Calculated properties

| Formula | System | Theory | Remark | Result |
|---|---|---|---|---|
| β-Si₃N₄(0001) with 6.0 × 10¹⁴ F/cm² and 6.0 × 10¹⁴ NH/cm² | etch step (*N)2SiF2 + HF(g) → (*N)SiF3 + *NH (HF breaking the Si-N back bond; once the site has reacted with 1 HF; the site also has a dative bond to *NH2), supercell cross-section 1.50 nm² | r2SCAN+rVV10 | other bonds change too | product Si-F bond length (new bond) 1.59 angstrom; product N-H bond length (new bond) 1.01 angstrom |
| amorphous Ga-Zn oxide (Ga:Zn = 1:1) | O atom (bonded to 1 Ga and 2 Zn; 3.12 Å from the defect) at an O vacancy (charge 0; the missing O was bonded to 2 Ga and 2 Zn; nearest metals Zn at 1.7 Å, Ga at 1.8 Å, Ga at 1.8 Å, Zn at 2.6 Å and Zn at 3.1 Å) | r²SCAN | not checked against measurements; a learned potential made the glass; with the core hole its sign may differ | initial-state O 1s core-level binding energy shift relative to the O average in the defect-free film -0.62 eV; initial-state chemical shift of the O 1s XPS binding energy from the same atom's defect-free value -0.26 eV |
| amorphous Al₂O₃ surface with an OH density of 7.2 nm⁻² | reaction [C6H6N]* + Mo(C6H6)2 → [C6H6N]Mo(C6H6)* + C6H6 at a full inhibitor layer of aniline (bound by aniline + OH* → C6H6N* + H2O; 4.5 per nm²), less one molecule per cell,, simulation cell cross-section 1.11 nm² | r2SCAN+rVV10 | not checked against measurements; from a constrained structure, not a true saddle; one patch of a glass that a learned potential made; the slab has a lower form; the true top may be higher | activation barrier relative to the adsorbed state 2.60 eV |
| MIM capacitor stack with an amorphous Al₂O₃ dielectric and TiN(001) electrodes | - | LAK | one small model of the interface | number of electrons gained by the electrode per unit interface area from Bader analysis 0.44 per nm² |
| slab model of the orthorhombic Pca21 Hf₀.₅Zr₀.₅O₂ (111) surface (free-standing, 8 cation layers) | polar axis c, Hf and Zr in alternate planes, in-plane lattice relaxed, with areas as cut, bare | r2SCAN+rVV10 | not checked against measurements | mean bond length of oxygen with 2 cation neighbours on the negatively polarised face 1.99 angstrom; mean atoms-in-molecules (AIM) charge per O atom bonded to 2 cations at the negative (P−) polar face -1.25 e; mean bond length of oxygen with 3 cation neighbours on the negatively polarised face 2.14 angstrom; mean atoms-in-molecules (AIM) charge per O atom bonded to 3 cations at the negative (P−) polar face -1.33 e; mean bond length of oxygen with 4 cation neighbours on the negatively polarised face 2.19 angstrom; mean atoms-in-molecules (AIM) charge per O atom bonded to 4 cations at the negative (P−) polar face -1.34 e |
| pristine NiAl(110) | B atom (bonded to 3 Cl, and to Ni of the surface) of intact adsorbed BCl3, 1.08 nm⁻² coverage | r2SCAN ΔSCF on r2SCAN+rVV10 geometries | its lab check passed, but had no case like this | B 1s binding energy (referenced to the Fermi level, calibrated to one measured line) 191.21 eV |
| the gas-phase dissociative electron attachment e⁻ + SiF3Br → SiF2Br + F⁻ | - | PBE0-D3(BJ)//ωB97X-D3(BJ) | not checked against measurements | thermochemical threshold at 0 K 3.32 eV |
| α-cristobalite SiO₂(101) with a surface Si–CH₃ density of 4.9 nm⁻² | surface Si atom (bonded to 3 O, and to O of the adsorbate; 2.3 Å below the adsorbate-free surface's top heavy atom) beside reacted O3 (turned into CH3O3 (with CH3 from the slab, on Si)), 0.61 nm⁻² coverage | r2SCAN on r2SCAN+rVV10 geometries | other products may be lower | atoms-in-molecules (AIM) charge on Si in the ground state 3.22 e; q_Bader(Si) with the core hole (hole charge included) 3.47 e |
| one K atom on a free-standing pristine HfS₂ monolayer with the octahedral 1T structure | - | HSE06+rVV10 on r2SCAN+rVV10 geometries | the same calculation in r2SCAN+rVV10 missed its lab check; may not be converged | energy at the penetration transition state, referenced to the free atom 4.42 eV |
| pristine TiN(100) | reaction TiCl4 → TiCl3* + Cl* at a full inhibitor layer of bis(dimethylamino)dimethylsilane (bound by SiMe2(NMe2)2 → SiC4H12N* + C2H6N*; 1.1 per nm²), 10 Pa gas pressure, 1.78 nm² cell | transition-state theory on r2SCAN+rVV10 | not checked against measurements; with estimated vibrations | Arrhenius activation energy referenced to the adsorbed state at 250 °C 0.38 eV; base-10 logarithm of the Arrhenius A factor for reaction from the adsorbed precursor state in s⁻¹ at 250 °C 13.1; log10 of the rate constant from the adsorbed state in s⁻¹ at 250 °C 9.4; log10 of the back-reaction rate constant in s⁻¹ at 250 °C 7.2; log₁₀ of the forward reaction rate per surface site (s⁻¹) at 250 °C, back reaction ignored 4.2 |
| bare Ru(0001) slab | inhibitor layer of (diethylamino)trimethylsilane (bound by SiMe3(NEt2) → SiC7H18N* + ½ H2), simulation cell cross-section 1.57 nm² | RPBE//r2SCAN+rVV10 | r2SCAN+rVV10 missed its lab check on layers' densities and losses; its electronic state is in doubt | coverage-dependent reaction energy per added molecule (1.9 to 2.5 molecules per nm²) 2.92 eV |
| surface reaction SiH₃SiH₂SiH₂_ads → SiH₃SiH₂_ads + SiH₂_ads on Mo₅Si₃(110), Si termination | - | harmonic transition-state theory on r2SCAN+rVV10//rev-vdW-DF2 | the same calculation in rev-vdW-DF2 missed its lab check on barriers; a bond is so stretched that an adsorbate may be little more than its pieces | log10 kf(200 °C) in s⁻¹ 7.3; log10 kf(300 °C) in s⁻¹ 8.3; log10 kf(400 °C) in s⁻¹ 8.9 |
| TiCl₄ adsorbed on hydroxylated monoclinic ZrO₂(-111), with 2.3 terminal OH, 2.3 bridging OH and 2.3 H₂O per nm² | molecular adsorption, coverage 0.75 nm⁻² | r2SCAN+rVV10 | not checked against measurements; partly dissociated, with a bond stretched by over 18%; a bond of the surface opens | E_slab+ads − E_slab − E_ads,free -2.41 eV |
| HfO₂, tetragonal, S.G. P42/nmc, cation sites 6.25% La and 6.25% Ta | epitaxially strained to the (001) plane of the polar phase at 0% biaxial strain, in its own lowest-energy orientation, single Hf₂₈La₂Ta₂O₆₄ SQS | r2SCAN+rVV10 | the tetragonal cell is distorted, and is tetragonal only on average | mass density 10.198 g cm⁻³; effective infrared-active mode frequency 246 cm-1 |
| bare, unpassivated NiSi(010) (space group No. 62, Pnma setting, b shortest) | C atom (in C2H6Al; bonded to 2 H and Al, and to Si of the surface) of reacted AlMe3 (split into C2H6Al (on Ni and Si) and CH3 (on Si)), 0.89 nm⁻² coverage | RPBE ΔSCF on r2SCAN+rVV10 geometries | not checked against measurements; the thin slab distorts; the surface is metastable, as it has a lower form; other products may be lower | C 1s XPS chemical shift vs. gas-phase Al(CH3)3 (its C bonded to 3 H and Al), corrected by adding the work function of the surface without the adsorbate -2.44 eV |
| Ti on W's site in amorphous W2C | mean over sites | PBEsol on r2SCAN geometries | not checked against measurements; a learned potential made the glass; sites were chosen for an easy hop of the host's atom | binding energy of the solute–V_W pair at neighbouring sites (positive = bound) -0.06 eV; hopping barrier to a neighbouring vacant W site 0.54 eV; Ea(vacancy hop) − Ea(W self-hop), from barrier difference minus vacancy binding -0.33 eV |